First-principles data

When a Zn atom (bonded to 4 O; to 5 O without the defect; 2.35 Å from the defect) at an O vacancy (charge 0; the missing O was bonded to 1 In and 3 Zn; nearest metals In at 1.4 Å, Zn at 1.7 Å, Zn at 2.1 Å, Zn at 2.4 Å and Ga at 3.7 Å) in amorphous InGaZnO4 (cooled at 270 K/ps) is calculated with LAK on r2SCAN geometries (remark: such values missed their lab check; a learned potential made the glass), the ⁶⁷Zn NMR quadrupolar coupling parameter C_Q is 32.5 MHz.